Computed values

scalar-relativistic LDA predicts that the K–Br pair (neutral atoms, isolated) (lowest electronic state found, relative to the separate atoms) (remark: not checked against measurements) has an interaction energy (0.5 Å apart) of 1239.0 eV, an interaction energy (0.6 Å apart) of 697.7 eV, an interaction energy (0.7 Å apart) of 431.1 eV, an interaction energy (0.8 Å apart) of 281.3 eV, an interaction energy (0.9 Å apart) of 187.3 eV and an interaction energy (1 Å apart) of 124.7 eV. PBE0-D3(BJ)/SMD//B3LYP-D4 with no outer waters and a literature proton hydration energy gives the ionic dissociation of C4H6O5 in liquid H2O yielding C4H5O5⁻ + H⁺ (ligand, in any protonation state: L-malate) (remark: the same calculation in ωB97M-V/SMD missed its lab check; the method's mean absolute error on like measurements is 3.8 log units) a pKa at 25 °C of 1.7. DFT (r2SCAN) predicts that nickel substituted for aluminum at the coincidence interface of NiAl(110) and oxygen-terminated alpha-quartz SiO2(0001) (substituting for Al 1.4 Å from the interface plane, one antisite atom per 1.74 nm², matched at 15:8 surface cells, rotated by 30°, SiO2 strained by 2.9% and 0.8%) (remark: not checked against measurements; an idealized interface, with no sites tried inside the SiO2; the partner has distorted) has a segregation energy from a substitutional site in bulk NiAl (negative if bound) of -0.03 eV. r2SCAN+rVV10 gives the etch step (*Si)GeF3 + HF(g) → *SiH + GeF4(g) (HF breaking the last Ge-Si back bond; once the site has reacted with 2 F2; Ge in place of the reacting Si atom) on Si(100)-(2×1):F with one F on each dimer atom (1.18 nm² cell) a Ge-F distance at the transition state (a bond that the reaction forms) of 2.05 Å, a Si-H distance at the transition state (a bond that the reaction forms) of 1.77 Å, a F-H distance at the transition state (a bond that the reaction breaks) of 1.28 Å, a Ge-Si distance at the transition state (a bond that the reaction breaks) of 2.69 Å and a lower bound on the transition state's imaginary frequency of 1052 cm-1.